First-principles data

| Crystal | Space group | Theory | Lowest Γ-point phonon frequency excluding acoustic modes (imaginary reported as negative) [1/cm] |
|---|---|---|---|
| KNbO3 | P4mm | HSE | -124.9 |